DFT results

Calculations on YZnSbO [P4/nmm] with WC (remark: doubtful: it includes the strain energy of another functional's geometry) yield a ΔEf of -1.74 eV atom⁻¹.
Calculations on Ti5C4N [Immm] with r2SCAN yield a ΔEf of -1.26 eV atom⁻¹.
Calculations on SnTaNbTe6 [Cm] with rVV10 yield a ΔEf of -0.24 eV atom⁻¹.
Calculations on LiBi4Ta3O14 [C2/c] with OFR2 (remark: doubtful: it includes the strain energy of another functional's geometry) yield a ΔEf of -2.20 eV atom⁻¹.
Calculations on TaAu2Pd [Pmmn] with PBEsol yield a ΔEf of -0.25 eV atom⁻¹.
Calculations on BaRh3Ge2 [P6/mmm] with RPA@r²SCAN yield a ΔEf of -0.68 eV atom⁻¹.
Calculations on Cu4In3Sn2Sb [P3m1] with PBEsol yield a ΔEf of -0.01 eV atom⁻¹.
With PBEsol, we obtain for SmAg2Zn [R-3m] a ΔEf of -0.19 eV atom⁻¹.
With r2SCAN, we obtain for Y2Ru3Cu [R-3m] a ΔEf of -0.30 eV atom⁻¹.
With BEEF-vdW, we obtain for Sn4SbAs2 [P1] (remark: doubtful: it includes the strain energy of another functional's geometry) a ΔEf of 0.04 eV atom⁻¹.
Calculations on Ta3NbW2Cu2 [Pmm2] with PBEsol yield a ΔEf of 0.04 eV atom⁻¹.
Calculations on Rh7Co [I4/mmm] with r²SCAN-L (remark: doubtful: it includes the strain energy of another functional's geometry) yield a ΔEf of 0.04 eV atom⁻¹.
With r2SCAN, we obtain for HfRh6Au2 [Immm] a ΔEf of -0.26 eV atom⁻¹.
With r2SCAN, we obtain for BaMgCu5P2 [P4/mmm] (remark: doubtful: it includes the strain energy of another functional's geometry) a ΔEf of -0.42 eV atom⁻¹.
With HSE06, we obtain for Ni2AuZn [I4/mmm] (remark: doubtful: it includes the strain energy of another functional's geometry) a ΔEf of -0.04 eV atom⁻¹.
With PBEsol, we obtain for Al2Ga2STe5 [Cm] a ΔEf of -0.39 eV atom⁻¹.